Task: estimate the DD-PBE0 on HSE06 geometries result for the (Hf_La + v_O) complex in hexagonal La2O3 (P-3m1, #164) (charge 0, spin 1/2, on the O site with 4 La at a mean 2.39 Å, about Cs symmetry, nucleus: La with 7 O at 2.36 to 2.70 Å, 3.76 Å from the atom with the most spin) (remark: this charge is never the stable one).
Answer: site spin magnetisation (Voronoi-cell integration) 0.018 electrons

Q: What does DD-PBE0 on HSE06 geometries give for the (B_Si + Zr_Si) complex in α-quartz SiO2 (charge 0, spin 1/2, about C1 symmetry, nucleus: Si with 4 O at 1.61 to 1.63 Å, 3.9 Å from the atom with the most spin)?
A: The site spin magnetisation (Voronoi-cell integration) is -0.001 electrons.

Task: estimate the PBEsol on HSE06 geometries result for the (Sc_Hf + W_Hf) complex in m-HfO2 (charge -1, spin 1, about C1 symmetry, nucleus: Sc with 7 O at 2.07 to 2.35 Å, part of the defect, 3.25 Å from the atom with the most spin).
Answer: site spin magnetisation (Voronoi-cell integration) 0.006 electrons

Task: estimate the DD-PBE0 on HSE06 geometries result for Mn_Si in zinc-blende SiGe (an ordered alloy, charge -2, spin 5/2, about Td symmetry, nucleus: Mn with 4 Ge at 2.46 Å, part of the defect and with the most spin).
Answer: site spin magnetisation (Voronoi-cell integration) 4.404 electrons

Q: What does DD-PBE0 on HSE06 geometries give for Mn_Hf in HfZrO4 (Pc, #7) (polar orthorhombic phase, Hf and Zr in alternate (001) planes, charge +1, spin 2, about C1 symmetry, nucleus: Zr with 7 O at 2.02 to 2.33 Å, 3.28 Å from the atom with the most spin) (remark: a state with opposed spins is lower; the ground state is unsure)?
A: The site spin magnetisation (Voronoi-cell integration) is 0.004 electrons.

Task: estimate the r2SCAN on HSE06 geometries result for Fe on Ga's site next to interstitial F in wurtzite GaN (P63mc) (charge -1, spin 5/2, about Cs symmetry, nucleus: F with 1 Fe at 1.95 Å and 2 Ga at 1.99 Å, part of the defect, 1.95 Å from the atom with the most spin).
Answer: site spin magnetisation (Voronoi-cell integration) 0.073 electrons

Q: What does DD-PBE0 on HSE06 geometries give for the (Hf_Al + S_N) complex in wurtzite AlN (P63mc, #186) (charge 0, spin 1, about C3v symmetry, nucleus: Al with 4 N at 1.84 to 1.91 Å, 3.2 Å from the atom with the most spin, mean of 6 alike)?
A: The site spin magnetisation (Voronoi-cell integration) is 0.031 electrons.

Task: estimate the PBEsol on HSE06 geometries result for the (Bi_Si + S_Si) complex in diamond cubic Si (Fd-3m, #227) (charge 0, spin 1/2, about Cs symmetry, nucleus: Si with 4 Si at 2.36 to 2.37 Å, 5.85 Å from the atom with the most spin, mean of 2 alike) (remark: probably depends on the cell's size).
Answer: site spin magnetisation (Voronoi-cell integration) 0.008 electrons

Task: estimate the r2SCAN on HSE06 geometries result for O on As's site next to Sn on Ga's site in zinc-blende GaAs (F-43m) (charge +1, spin 1/2, about C3v symmetry, nucleus: Ga with 1 O at 2.03 Å and 3 As at 2.44 to 2.51 Å, 3.82 Å from the atom with the most spin, mean of 3 alike) (remark: this charge is never the stable one).
Answer: site spin magnetisation (Voronoi-cell integration) 0.009 electrons

Q: What does r2SCAN on HSE06 geometries give for Ir_i in β-Si3N4 (charge -2, spin 1/2, about C3h symmetry, nucleus: Ir with 3 Si at 2.45 Å and 3 N at 2.57 Å, part of the defect and with the most spin) (remark: this charge is never the stable one)?
A: The site spin magnetisation (Voronoi-cell integration) is 0.363 electrons.

Q: What does HSE06 give for Ni_Si in Si2N2O (Cmc21, #36) (charge +1, spin 5/2, about C1 symmetry, nucleus: Si with 1 O at 1.61 Å and 3 N at 1.71 to 1.76 Å, 3.12 Å from the atom with the most spin)?
A: The site spin magnetisation (Voronoi-cell integration) is 0.006 electrons, the s contribution to the site's PAW-sphere spin magnetisation is -0.002 electrons, the p-orbital spin population in the atom's PAW sphere is -0.005 electrons and the d-orbital spin population in the atom's PAW sphere is 0.006 electrons.

Q: What does PBEsol on HSE06 geometries give for Y on Ti's site next to interstitial H in anatase TiO2 (I41/amd) (charge +1, spin 1/2, about Cs symmetry, nucleus: Y with 6 O at 2.14 to 2.34 Å, part of the defect, 2.34 Å from the atom with the most spin) (remark: a lower, rearranged state exists)?
A: The site spin magnetisation (Voronoi-cell integration) is -0.001 electrons.

Q: What does HSE06 give for the (Ti_Si + C_i) complex in 4H-SiC (4H polytype, charge +1, spin 1/2, on the quasi-cubic site of Si, about Cs symmetry, nucleus: Ti with 6 C at 1.98 to 2.59 Å, part of the defect, 2.31 Å from the atom with the most spin) (remark: this charge is never the stable one)?
A: The site spin magnetisation (Voronoi-cell integration) is 0.290 electrons, the s contribution to the site's PAW-sphere spin magnetisation is 0.001 electrons, the p-orbital spin population in the atom's PAW sphere is 0.004 electrons and the d-orbital spin population in the atom's PAW sphere is 0.276 electrons.

Q: What does r2SCAN on HSE06 geometries give for the (As_C + N_C) complex in C (Fd-3m, #227) (charge +1, spin 1/2, about Cs symmetry, nucleus: C with 4 C at 1.53 to 1.55 Å, 2.34 Å from the atom with the most spin)?
A: The site spin magnetisation (Voronoi-cell integration) is 0.022 electrons.

Q: What does PBEsol on HSE06 geometries give for Ti on Hf's site next to interstitial H in HfSiO4 (I41/amd) (charge 0, spin 1/2, about C1 symmetry, nucleus: Si with 4 O at 1.60 to 1.69 Å, 3.86 Å from the atom with the most spin)?
A: The site spin magnetisation (Voronoi-cell integration) is 0.001 electrons.

Task: estimate the HSE06 result for Al_Y in cubic Y2O3 (Ia-3, #206) (charge -1, spin 1/2, on the Y site with 6 O at a mean 2.28 Å, about C1 symmetry, nucleus: Y with 6 O at 2.22 to 2.47 Å, 3.77 Å from the atom with the most spin).
Answer: site spin magnetisation (Voronoi-cell integration) 0.185 electrons, s contribution to the site's PAW-sphere spin magnetisation 0.011 electrons, p-orbital spin population in the atom's PAW sphere 0.033 electrons, d-orbital spin population in the atom's PAW sphere 0.079 electrons and f component of the site's PAW-sphere spin magnetisation 0.004 electrons